| formula | space group | case | method | remark | result |
|---|---|---|---|---|---|
| ScAgO2 | P63/mmc, #194 | +1% biaxial strain in the (0001) plane, other dimensions held | DFT-PBEsol | - | calculated minimum direct band gap 2.688 eV |
| Sr2Ag2AsPO8 | Amm2 | +2% uniaxial strain along [010], other dimensions held | DD-RSH-CAM | - | calculated minimum direct band gap 6.242 eV |
| In2AlPSb2 | Cm, #8 | - | DFT-PBEsol | doubtful: the gap is so narrow that the bands may be inverted | conduction-band effective mass 0.03 m_e |
| Li2O | Fm-3m | +1.5% uniaxial strain along [001] | BEEF-vdW | - | strain energy 0.974 meV per atom; applied uniaxial stress (σ > 0 for tension) 3.073 GPa |
| CuAg3Ge2S4Te2 | P1 | - | PBE0-1/3+SOC | - | calculated band-gap energy 2.27 eV |
| InAlO3 | P63/mmc, #194 | - | DFT (LDA) | - | calculated minimum direct band gap 2.876 eV |
| Mo2Cu | I4/mmm, #139 | - | DFT-PBEsol | - | heat of formation 0.28 eV/atom |
| BaMg4Ga2Pb | P4/mmm, #123 | - | DFT-r2SCAN | - | heat of formation -0.32 eV/atom |